Simulation summary

Compound, Symmetry, System, Method, Lowest optical phonon at the zone centre (negative if imaginary) [cm⁻¹]
GeSi3, "P3m1, no. 156", under uniaxial strain of -0.8% in the [0001] direction, GFN1-xTB (tight binding), 74.45
VNbCSi, R3m, -, MACE-MPA-0 (machine-learned potential), 133.6
orthorhombic zinc monoantimonide, -, under uniaxial strain of +1% in the [100] direction, PBEsol, 33.43
CuRbTe, "P4/nmm, no. 129", under biaxial strain of -0.5% in the (001) plane, PET-OMAD-S (machine-learned potential), -26.61
SnSb2Te4, -, "two-dimensional (2D) nanosheet, +2.4% in-plane biaxial strain", PBE, 29.18
Bi2LiCsO6, "R3, no. 146", -, MACE-MPA-0 (machine-learned potential), 85.98
AlVB4, "Pmmm, no. 47", at the lattice parameters of TaAlB4, MACE-MPA-0 (machine-learned potential), 109.5
CsO3Br, "R3m, no. 160", -, PET-OMAD-S (machine-learned potential), 67.59
Al2Mg, "Fd-3m, no. 227", under biaxial strain of -0.75% in the (001) plane, MACE-MPA-0 (machine-learned potential), 112.0
Ga2TeSe, P63mc, +3% biaxial strain in the (0001) plane, r²SCAN+rVV10, 17.60
PbSnBa2O6, "P4/mmm, no. 123", -, MACE-MPA-0 (machine-learned potential), 69.21
CoAl, "R-3m, no. 166", -, PBE, 202.4